First-principles data

InGa4P2As3 (space group R3m) | DFT (LDA) | me* 0.03 m₀
Y₂SiMoO₈ (space group I4̄) | r2SCAN-L | me* 2.84 m₀
Zn3Be3Se5Te (space group P3m1) | r2SCAN+SOC | me* 0.18 m₀
Sr₂ZnPAs (space group Cmc2₁) | EV93 (remark: doubtful) | me* 0.24 m₀
W₂MoS₃Se₃ (space group Cm) | r2SCAN+D3(BJ) (remark: doubtful) | me* 0.60 m₀
BaPtSeO₆ (space group P312) | DFT-r2SCAN | me* 1.13 m₀
In₂Al₂AsSb₃ (space group Pmm2) | r2SCAN+D3(BJ)-ATM (remark: doubtful) | me* 0.14 m₀
LiHfPtAl (space group F4̄3m) | DFT-r2SCAN | me* 1.66 m₀
AgHfNbO₅ (space group C2/c) | DFT-r2SCAN | me* 0.51 m₀
Ga2AlNP2 (space group I-4m2) | MS-PBEl (remark: doubtful: the cell isn't fully relaxed) | me* 0.18 m₀
Na₂LiCe₃S₆ (space group C2/m) | DFT-r2SCAN (remark: doubtful) | me* 1.03 m₀
Pb₃HgSe₃Te (space group R3m) | DFT-PBEsol (remark: doubtful) | me* 0.17 m₀